Calculated properties

- monoclinic HfO2 in P21/c, La on Hf's site next to a vacancy of O, charge -2, spin 1/2, on the O site with 3 Hf at a mean 2.08 Å, about C1 symmetry, nucleus: O with 4 Hf at 2.15 to 2.31 Å, 3.96 Å from the atom with the most spin: hybrid DFT (HSE06) isotropic part of the ¹⁷O hyperfine tensor -7.78 MHz, uniaxial hyperfine constant b of the oxygen-17 nucleus (A∥ = a + 2b) -1.94 MHz, quadrupolar coupling constant χ of oxygen-17 -0.86 MHz, quadrupolar asymmetry parameter ηQ 0.79, N↑ − N↓ in the atom's Voronoi cell 0.026 electrons, integrated s spin density inside the atomic PAW sphere 0.001 electrons
- ordered Hf0.5Zr0.5O2 in No. 7, substitutional La on the Zr site, polar orthorhombic phase, Hf and Zr in alternate (001) planes, charge +2, spin 3/2, about C1 symmetry, nucleus: O with 1 O at 2.09 Å, 2 Zr at 2.20 to 2.27 Å and 2 Hf at 2.21 to 2.32 Å, 6.37 Å from the atom with the most spin: DD-PBE0 on HSE06 geometries (remark: a lower, rearranged state exists; the ground state is unsure; the defect's images may have set the spin's place) isotropic part of the ¹⁷O hyperfine tensor -21.8 MHz, uniaxial hyperfine constant b of the oxygen-17 nucleus (A∥ = a + 2b) -21.4 MHz, quadrupolar coupling constant χ of oxygen-17 -6.30 MHz, N↑ − N↓ in the atom's Voronoi cell 0.393 electrons
- α-quartz SiO2 in P3221, N on O's site next to interstitial Cu, charge +2, spin 1, about C1 symmetry, nucleus: O with 2 Si at 1.64 to 1.66 Å, 2.52 Å from the atom with the most spin: hybrid DFT (HSE06) isotropic part of the ¹⁷O hyperfine tensor -13.8 MHz, uniaxial hyperfine constant b of the oxygen-17 nucleus (A∥ = a + 2b) -4.03 MHz, quadrupolar coupling constant χ of oxygen-17 -4.62 MHz, quadrupolar asymmetry parameter ηQ 0.75, N↑ − N↓ in the atom's Voronoi cell 0.050 electrons, integrated s spin density inside the atomic PAW sphere 0.004 electrons
- hafnium silicate (HfSiO4) in No. 141, H interstitial complexed with a H interstitial, charge -1, spin 1/2, about C2 symmetry, nucleus: O with 1 Si at 1.63 Å and 2 Hf at 2.16 to 2.22 Å, 2.4 Å from the atom with the most spin, mean of 2 alike: hybrid DFT (HSE06) (remark: this charge is never the stable one) isotropic part of the ¹⁷O hyperfine tensor -22.7 MHz, uniaxial hyperfine constant b of the oxygen-17 nucleus (A∥ = a + 2b) -3.71 MHz, quadrupolar coupling constant χ of oxygen-17 -2.94 MHz, quadrupolar asymmetry parameter ηQ 0.81, N↑ − N↓ in the atom's Voronoi cell 0.023 electrons, integrated s spin density inside the atomic PAW sphere 0.003 electrons
- alpha-alumina, native O interstitial, charge +1, spin 1/2, about C1 symmetry, nucleus: O with 4 Al at 1.87 to 1.99 Å, 2.34 Å from the atom with the most spin: r2SCAN on HSE06 geometries (remark: in a test radical the isotropic part was over 25% off the all-electron value) isotropic part of the ¹⁷O hyperfine tensor -8.54 MHz, uniaxial hyperfine constant b of the oxygen-17 nucleus (A∥ = a + 2b) -8.04 MHz
- monoclinic gallium oxide, substitutional F on the O site complexed with a missing Ga atom, charge -1, spin 1/2, on the Ga site with 4 O at a mean 1.84 Å and the O site with 3 Ga at a mean 1.91 Å, about Cs symmetry, nucleus: O with 4 Ga at 1.88 to 2.10 Å, 2.73 Å from the atom with the most spin, mean of 2 alike: PBEsol on HSE06 geometries isotropic part of the ¹⁷O hyperfine tensor -2.33 MHz, uniaxial hyperfine constant b of the oxygen-17 nucleus (A∥ = a + 2b) -6.69 MHz, quadrupolar coupling constant χ of oxygen-17 -2.18 MHz, N↑ − N↓ in the atom's Voronoi cell 0.038 electrons
- wurtzite ZnO in P63mc, As on O's site, charge 0, spin 1/2, about Cs symmetry, nucleus: O with 4 Zn at 1.96 to 1.98 Å, 3.3 Å from the atom with the most spin, mean of 2 alike: PBEsol on HSE06 geometries isotropic part of the ¹⁷O hyperfine tensor -8.27 MHz, uniaxial hyperfine constant b of the oxygen-17 nucleus (A∥ = a + 2b) -4.72 MHz, quadrupolar coupling constant χ of oxygen-17 -0.90 MHz, N↑ − N↓ in the atom's Voronoi cell 0.030 electrons
- monoclinic zirconia, substitutional Cu on the Zr site, charge +1, spin 1, about C1 symmetry, nucleus: O with 1 Cu at 1.80 Å and 2 Zr at 2.10 to 2.23 Å, 2.6 Å from the atom with the most spin: hybrid DFT (HSE06) (remark: a lower, rearranged state exists) isotropic part of the ¹⁷O hyperfine tensor -2.52 MHz, uniaxial hyperfine constant b of the oxygen-17 nucleus (A∥ = a + 2b) -3.89 MHz, quadrupolar coupling constant χ of oxygen-17 -7.96 MHz, quadrupolar asymmetry parameter ηQ 0.17, N↑ − N↓ in the atom's Voronoi cell 0.038 electrons, integrated s spin density inside the atomic PAW sphere 0.001 electrons
- IGZO (InGaZnO4) in No. 10, substitutional Al on the Ga site complexed with a F interstitial, Ga and Zn ordered in rows, charge 0, spin 1/2, about C1 symmetry, nucleus: O with 1 Ga at 1.87 Å and 2 Zn at 1.99 to 2.01 Å, 2.34 Å from the atom with the most spin: hybrid DFT (HSE06) isotropic part of the ¹⁷O hyperfine tensor -52.0 MHz, uniaxial hyperfine constant b of the oxygen-17 nucleus (A∥ = a + 2b) -37.9 MHz, quadrupolar coupling constant χ of oxygen-17 3.58 MHz, quadrupolar asymmetry parameter ηQ 0.60, N↑ − N↓ in the atom's Voronoi cell 0.223 electrons, integrated s spin density inside the atomic PAW sphere 0.008 electrons
- tetragonal SrTiO3 in I4/mcm, Al on Ti's site, charge 0, spin 1/2, about C1 symmetry, nucleus: O with 2 Ti at 1.91 to 2.04 Å and 2 Sr at 2.65 to 2.73 Å, 2.72 Å from the atom with the most spin: PBEsol on HSE06 geometries (remark: this charge is never the stable one; some of the distortion may be the host's own) isotropic part of the ¹⁷O hyperfine tensor -4.21 MHz, uniaxial hyperfine constant b of the oxygen-17 nucleus (A∥ = a + 2b) -10.9 MHz, quadrupolar coupling constant χ of oxygen-17 -1.10 MHz, N↑ − N↓ in the atom's Voronoi cell 0.070 electrons